crystal	space group	case	theory	remark	E_surf [J/m2]
(021) orthorhombic Sn2Sr4Se9 surface	Pbam, orthorhombic	-	r2SCAN+rVV10	-	0.5
(111) tetragonal Pd3NiS4 surface	P42/m, tetragonal	spin polarization neglected	r2SCAN	-	1.0
(0001) trigonal Ti8La8Sb7PO48 surface	P312, trigonal	-	r2SCAN	-	1.3
(111) monoclinic C6Te2F12 surface	P21/c, monoclinic	-	r2SCAN+rVV10	-	0.1
(201) orthorhombic LiGe3Te4 surface	Cmmm, orthorhombic	-	r2SCAN+rVV10	-	0.4
(112) tetragonal Bi3Pb5 surface	I4/mcm, tetragonal	-	r2SCAN+rVV10	perhaps lowered by a distortion	0.5
(100) monoclinic TcBi23Te24Se24 surface	Cm, monoclinic	-	r2SCAN	-	0.2
(110) tetragonal BiGa2As surface	I-42d, tetragonal	-	r2SCAN+rVV10	-	0.6
(01-12) rhombohedral NiCa4O6 surface	R-3c, rhombohedral	spin polarization neglected	r2SCAN	-	1.4
(001) monoclinic HgPbAg2Se2S2 surface	C2, monoclinic	-	r2SCAN+rVV10	perhaps lowered by a distortion	0.4
(2-1-11) trigonal NiAsO3 surface	P-31m, trigonal	-	r2SCAN+U	-	0.8
(310) tetragonal Ag2Mg9Ba surface	I41/amd, tetragonal	-	r2SCAN	-	0.8
(211) tetragonal GaNiNb4 surface	P4/mcc, tetragonal	spin polarization neglected	r2SCAN	-	2.4
(20-21) hexagonal GaPt2Si2 surface	P63/mmc, hexagonal	-	r2SCAN	-	1.3
(110) tetragonal Ir4Sc5Si10 surface	P4/mbm, tetragonal	-	r2SCAN	-	1.5
pyrite-type CdS2	Pa-3	(201) surface	r2SCAN	-	0.5
(013) orthorhombic Sc2Ge surface	Pnma, orthorhombic	-	r2SCAN	-	1.3
(001) monoclinic Nb2CuTe4 surface	Pm, monoclinic	-	r2SCAN+rVV10	-	0.5
(001) orthorhombic AlFe3Mn4 surface	Pmmm, orthorhombic	-	r2SCAN	-	1.9
(111) cubic Pd5Se8 surface	F-43m, cubic	-	r2SCAN+rVV10	-	0.6
(10-11) hexagonal Ti3Hf2Ge3 surface	P63/mcm, hexagonal	-	r2SCAN	perhaps lowered by a distortion	1.7
Fe2RhB2	P4/mbm	(111) surface	r2SCAN	-	2.3
Bi11GaF36	C2	(31-2) surface	r2SCAN	perhaps lowered by a distortion	0.5
(110) orthorhombic VCu3Te2Se2 surface	Cmm2, orthorhombic	-	r2SCAN	may be polar	0.6